* Y$_{2}$C (space group P6$_{3}$/mmc): r2SCAN density 4.515 g/cm³, mean distance to the nearest neighbour 2.474 Å, lattice constant a 3.589 Å, lattice constant c 12.52 Å, shortest distance from Y to another atom 2.474 Å
* HfTi3Ru2Pt2Sb4 (space group C2): HSE06 density 9.930 g/cm³, mean distance to the nearest neighbour 2.635 Å, lattice constant a 13.75 Å, lattice constant b 6.171 Å, lattice constant c 6.174 Å, β of the conventional cell 116.6 °
* Cs$_{2}$Li$_{4}$AsSb (space group Pmm2): PBEsol density 3.579 g/cm³, mean distance to the nearest neighbour 2.851 Å, lattice constant a 4.621 Å, lattice constant b 7.197 Å, lattice constant c 6.838 Å, mean distance from the Cs site to its 12 nearest neighbours 3.848 Å
* BaMgCu (space group P$\bar{6}$m2): r2SCAN density 4.017 g/cm³, mean distance to the nearest neighbour 3.032 Å, lattice constant a 4.728 Å, lattice constant c 4.809 Å, mean distance from the Cu site to its 3 nearest neighbours 2.729 Å
* Sr$_{2}$YSbO$_{6}$ (space group C2/m): HSE06 density 5.712 g/cm³, mean distance to the nearest neighbour 2.113 Å, lattice constant a 10.03 Å, lattice constant b 5.828 Å, lattice constant c 5.854 Å, β of the conventional cell 125.0 °
* SnPb6Si (space group P3m1): r2SCAN density 7.596 g/cm³, mean distance to the nearest neighbour 2.857 Å, lattice constant a 4.721 Å, lattice constant c 15.74 Å, mean distance from the Pb site to its 4 nearest neighbours 2.947 Å
* Y$_{3}$AgZn$_{2}$ (space group P$\bar{3}$m1): r2SCAN density 6.058 g/cm³, mean distance to the nearest neighbour 3.077 Å, lattice constant a 5.072 Å, lattice constant c 6.219 Å, mean distance from the Ag site to its 8 nearest neighbours 3.114 Å
* CdSb$_{2}$ (space group I4$_{1}$22): r2SCAN density 6.137 g/cm³, mean distance to the nearest neighbour 2.865 Å, lattice constant a 8.712 Å, lattice constant c 5.076 Å, mean distance from the Sb site to its 4 nearest neighbours 2.878 Å
* BaTa$_{2}$P$_{2}$ (space group I4/mmm): r2SCAN density 8.439 g/cm³, mean distance to the nearest neighbour 2.724 Å, lattice constant a 3.992 Å, lattice constant c 13.86 Å, mean distance from the Ta site to its 8 nearest neighbours 2.691 Å
* Zr2Tl (space group I4/mmm): r2SCAN density 9.296 g/cm³, mean distance to the nearest neighbour 3.097 Å, lattice constant a 3.627 Å, lattice constant c 10.51 Å, mean distance from the Zr site to its 9 nearest neighbours 3.150 Å
* Lu$_{2}$AsO$_{2}$ (space group I4/mmm): PBEsol density 9.117 g/cm³, mean distance to the nearest neighbour 2.371 Å, lattice constant a 3.665 Å, lattice constant c 12.39 Å, mean distance from the Lu site to its 4 nearest neighbours 2.149 Å
* Na$_{2}$TiF$_{6}$ (space group P$\bar{3}$1m): r2SCAN density 3.011 g/cm³, mean distance to the nearest neighbour 1.968 Å, lattice constant a 5.353 Å, lattice constant c 4.619 Å, mean distance from Na to its 6 nearest neighbours 2.282 Å [experimental value: Na2TiF6 (hexagonal, P-3m1): density 2.78 g/cm³]
* LaGaO$_{3}$ (space group P6$_{3}$/mmc): r2SCAN density 6.015 g/cm³, mean distance to the nearest neighbour 2.016 Å, lattice constant a 3.805 Å, lattice constant c 11.30 Å, mean distance from the Ga site to its 5 nearest neighbours 2.047 Å [experimental value: LaGaO3 (perovskite, Pnma): density 7.208 g/cm³ (from unit-cell volume)]
* FeV (space group Pm$\bar{3}$m), -1% biaxial strain in the (001) plane: r2SCAN (remark: doubtful) density 7.090 g/cm³, mean distance to the nearest neighbour 2.533 Å, shortest distance from V to its first shell of neighbours 2.533 Å, longest distance from V to its first shell of neighbours 2.533 Å, strain normal to the (001) plane 0.498 %
* Sr2GeTe2F2 (space group P-4m2): HSE06 density 4.881 g/cm³, mean distance to the nearest neighbour 2.680 Å, lattice constant a 4.254 Å, lattice constant c 10.17 Å, mean distance from the Sr site to its 4 nearest neighbours 2.515 Å
* HfZn$_{2}$ (space group P$\bar{3}$m1): r2SCAN density 10.45 g/cm³, mean distance to the nearest neighbour 2.729 Å, lattice constant a 4.481 Å, lattice constant c 5.654 Å, mean distance from the Hf site to its 14 nearest neighbours 2.970 Å
* TiOs$_{2}$Ge (space group Fm$\bar{3}$m): r2SCAN density 14.77 g/cm³, mean distance to the nearest neighbour 2.635 Å, lattice constant a 6.084 Å, mean distance from the Os site to its 8 nearest neighbours 2.635 Å
* Pb$_{3}$Sn$_{2}$ZnTe$_{6}$ (space group C2/m): r2SCAN density 7.242 g/cm³, mean distance to the nearest neighbour 3.032 Å, lattice constant a 19.56 Å, lattice constant b 4.525 Å, lattice constant c 9.065 Å, β of the conventional cell 105.0 °
* Ag$_{7}$Si (space group Fm$\bar{3}$m): r2SCAN density 9.600 g/cm³, mean distance to the nearest neighbour 2.882 Å, lattice constant a 8.153 Å, mean distance from the Ag site to its 12 nearest neighbours 2.882 Å
* La$_{3}$Tl$_{3}$SeS$_{2}$Te$_{3}$ (space group Cm): r2SCAN density 6.272 g/cm³, mean distance to the nearest neighbour 3.103 Å, lattice constant a 7.789 Å, lattice constant b 13.49 Å, lattice constant c 8.260 Å, β of the conventional cell 108.4 °
* L12 Pd$_{3}$Cu: r2SCAN density 11.25 g/cm³, mean distance to the nearest neighbour 2.714 Å, lattice constant a 3.838 Å, mean distance from the Cu site to its 12 nearest neighbours 2.714 Å
* MnCo$_{2}$Sn (space group Fm$\bar{3}$m), -3% uniaxial strain along [110]: r2SCAN density 9.304 g/cm³, mean distance to the nearest neighbour 2.539 Å, shortest distance from Co to its first shell of neighbours 2.536 Å, longest distance from Co to its first shell of neighbours 2.598 Å, mean transverse strain 0.887 %
* SrSc$_{2}$O$_{4}$ (space group Pnma): HSE06 density 4.613 g/cm³, mean distance to the nearest neighbour 2.160 Å, lattice constant a 9.690 Å, lattice constant b 3.181 Å, lattice constant c 11.28 Å, mean distance from the Sc site to its 6 nearest neighbours 2.136 Å [experimental value: density 4.59 g/cm³]
* Sn2GePb5 (space group Pm): PBEsol density 7.513 g/cm³, mean distance to the nearest neighbour 2.810 Å, lattice constant a 8.173 Å, lattice constant b 4.695 Å, lattice constant c 8.219 Å, β of the conventional cell 109.4 °
* Li$_{4}$AgI$_{5}$ (space group R3m): r2SCAN density 3.817 g/cm³, mean distance to the nearest neighbour 2.782 Å, lattice constant a 4.565 Å, lattice constant c 55.70 Å, mean distance from the I site to its 4 nearest neighbours 2.792 Å
* Hg$_{2}$Cu$_{3}$ (space group C2/m): PBEsol density 13.12 g/cm³, mean distance to the nearest neighbour 2.593 Å, lattice constant a 9.506 Å, lattice constant b 2.909 Å, lattice constant c 7.011 Å, β of the conventional cell 129.4 °
* SiGe7 (space group Pmm2): r2SCAN density 4.963 g/cm³, mean distance to the nearest neighbour 2.429 Å, lattice constant a 3.990 Å, lattice constant b 7.978 Å, lattice constant c 5.640 Å, mean distance from the Si site to its 4 nearest neighbours 2.412 Å
* LaAg$_{4}$Ga$_{2}$ (space group I4/mmm): r2SCAN density 8.667 g/cm³, mean distance to the nearest neighbour 2.790 Å, lattice constant a 7.071 Å, lattice constant c 5.439 Å, mean distance from the Ga site to its 10 nearest neighbours 2.863 Å
* Cu$_{2}$GaBSe$_{4}$ (space group I$\bar{4}$): r2SCAN density 5.626 g/cm³, mean distance to the nearest neighbour 2.211 Å, lattice constant a 5.437 Å, lattice constant c 10.45 Å, mean distance from Ga to its 4 nearest neighbours 2.424 Å, mean distance from B to its 4 nearest neighbours 2.090 Å
* ZrZnCu (space group P$\bar{6}$m2): r2SCAN density 7.688 g/cm³, mean distance to the nearest neighbour 2.641 Å, lattice constant a 4.366 Å, lattice constant c 2.880 Å, mean distance from the Zn site to its 11 nearest neighbours 2.795 Å
* Lu$_{2}$ScBiO$_{6}$ (space group R3): r2SCAN (remark: doubtful: two programs disagree under PBEsol) density 8.440 g/cm³, lattice constant c 14.90 Å
* Mg$_{2}$SeI$_{2}$ (space group P$\bar{3}$m1): r²SCAN+D3(BJ) density 4.516 g/cm³, mean distance to the nearest neighbour 2.816 Å, lattice constant a 4.005 Å, lattice constant c 10.10 Å, mean distance from the I site to its 3 nearest neighbours 2.876 Å